Computed values

When the (001) surface of La16RePd15Sb32 (space group I-42m) is calculated with r²SCAN+rVV10, the surface energy γ is 1.07 J m⁻².

We ran r²SCAN+rVV10 on Sr3MgSi2O8 (tristrontium magnesium disilicate) (space group C2/c) and found that its incompressibility is 114 GPa.

We ran HSE06 hybrid DFT on double perovskite calcium magnesium tungstate and found that its calculated band gap is 4.87 eV.

We ran r2SCAN meta-GGA on a (10-10)-oriented surface of VCrGeC (space group P-3m1) (NSP calculation) and found that its surface energy γ is 1.64 J m⁻².

We ran RPBE on the (101) surface of LaCoSb2 (space group P4/nmm) and found that its RPBE-calculated carbon adsorption energy ΔE_C* is 3.121 eV, its CH3 adsorption energy (RPBE) is 0.61 eV and its RPBE-calculated ΔE_ads(C) − ΔE_ads(CH3) is 2.51 eV.

When Tb3Pt2Si3 (space group Cmcm) is calculated with r2SCAN meta-GGA, the crystal density is 10.03 g/cm^3, the energy relative to competing phases is 4 meV per atom and the DOS(EF) is 0.25 per eV per atom.

When ordered HgTe0.25Se0.25S0.5 (space group I-4) is calculated with r²SCAN+rVV10, the formation energy from the elements is -0.19 eV per atom.

When WZnAl2 (space group I4/mmm) is calculated with r2SCAN meta-GGA, the formation energy from the elements is -0.15 eV per atom.

When Lu17Al6TaO36 (space group P1) is calculated with r2SCAN meta-GGA, the volume is 12.3 Å³/atom.

When a (131)-oriented surface of GdNiSi2 (space group Cmcm) is calculated with r2SCAN meta-GGA (remark: on (131), O next to Gd, H to Gd and Si), the r2SCAN activation energy for dissociation of adsorbed H2O is 0.45 eV and the r2SCAN saddle-point energy for H2O dissociation is -0.421 eV.

We ran r²SCAN+rVV10 on Ag8Hg4Ge3TaTe8S8 (space group C2) and found that its magnetic moment per atom is 0.00 μB/atom.

When a (130)-oriented surface of Y2InGe2 (space group Cmmm) is calculated with r2SCAN meta-GGA, the work function Φ is 3.95 eV.

We ran r2SCAN meta-GGA on protoenstatite (magnesium metasilicate) and found that its magnetic moment per atom is 0.00 μB/atom.

We ran r2SCAN meta-GGA on a (100)-oriented surface of orthorhombic NdNiO3 and found that its surface energy γ is 1.47 J m⁻².

When Ca3As4 (space group Fdd2) is calculated with DD-r²SCANH with spin-orbit coupling, the calculated band gap is 1.03 eV.

When KZnAs (space group P63/mmc) (temperature: 300, doping: 20) is calculated with r²SCAN's bands with HSE06's correction to the gap (with spin-orbit coupling), the calculated band gap with SOC (negative for band overlap) is 1.08 eV.